Computed values

H interstitial in amorphous In-Ga-Zn-O (In:Ga:Zn = 5:1:3), mean of the samples; HSE06 (remark: a learned potential made the glass; not checked against measurements; the RPA puts such levels lower in energy); +1/-1 charge-state transition level measured downward from the CBM (each charge at its preferred site, non-hydride configurations excluded at -1): -1.18 eV
SiH4 adsorbed on bare Ru(10-10), coverage 1.09 per nm², reacted: split into SiH (on Ru) and 3 × H (on Ru), 3 Si-H bonds opened; r2SCAN+rVV10; nonlocal correlation contribution to the adsorption energy (dispersion): -0.37 eV
Si3N4(0001) (β phase, NH2: 6.0 nm⁻², NH: 6.0 nm⁻²), C atom (in C2H6Al; bonded to 3 H and Al; one of 2 alike) of the adsorbed product of the step N-H* + AlMe3 → N-AlMe2* + CH4, areal coverage of 0.67 per square nanometer; r2SCAN ΔSCF on r2SCAN+rVV10 geometries (remark: not checked against measurements; the product may have lower forms); C 1s core-level shift with respect to C bound to 3 H and Al in gaseous TMA: -2.62 eV; initial-state term of the carbon 1s core-level shift (CLS), taking carbon bonded to 3 H and Al in an isolated Al(CH₃)₃ molecule as zero: -1.29 eV; final-state (screening) part of the C 1s shift (relative to C bonded to 3 H and Al in gaseous AlMe3): -1.33 eV
single Cu adatom on a 1.5% biaxially compressed Cu(110) surface; transition-state theory on PBEsol with r2SCAN+rVV10's prefactor (remark: not checked against measurements; the prefactor is assumed, and may be tenfold off); exchange frequency per pathway with a surface atom at 25 °C: 3.9e+06 s⁻¹; exchange frequency per pathway with a surface atom at 100 °C: 5.8e+07 s⁻¹; exchange frequency per pathway with a surface atom at 250 °C: 1.2e+09 s⁻¹; exchange frequency per pathway with a surface atom at 400 °C: 6.8e+09 s⁻¹
Zr [P63/mmc], Si migration by the vacancy mechanism, on Zr's site, paired with a vacancy of Zr; r2SCAN; magnetic moment of Si in the lowest-energy state: 0.0 μ_B; defect relaxation volume in the ground state: -25.7 Å³; shortest Si–Zr interatomic distance in the most stable configuration: 2.99 Å
GaN (wurtzite), Y content 8.33% of cation sites, (0001) film, +2% epitaxial strain, one Ga44Y4N48 SQS supercell; r2SCAN (remark: not checked against measurements); square of the thickness-mode electromechanical coupling factor kt: 5.3 %
InGaZnO4 quenched into the amorphous state at 3 K ps⁻¹, O atom (bonded to 1 In and 2 Ga; 3.75 Å from the defect) at an O vacancy (charge +2; the missing O was bonded to 1 Ga and 2 Zn; nearest metals Ga at 2.0 Å, Zn at 2.1 Å, Zn at 2.7 Å, Ga at 3.1 Å and Ga at 3.1 Å); r2SCAN (remark: such values missed their lab check; a learned potential made the glass; the structure isn't a minimum in HSE06; includes a lasting rearrangement of the glass); ¹⁷O quadrupolar coupling constant C_Q: 4.24 MHz; quadrupolar asymmetry: 0.84
clean Mo(110), C atom (in CO; bonded to O, and to 3 Mo of the surface; one of 2 alike) of the adsorbed product of the step Co(C5H5)(CO)* → Co(C5H5)* + CO* (earlier: CoCp(CO)2 dissociates at its bond to CO), areal coverage of 0.89 per square nanometer; PBEsol ΔSCF on r2SCAN+rVV10 geometries (remark: not checked against measurements; the product may have lower forms); C 1s BE shift with respect to C bonded to O and Co in CoCp(CO)2 vapor, with the adsorbate-free surface's WF added: -3.37 eV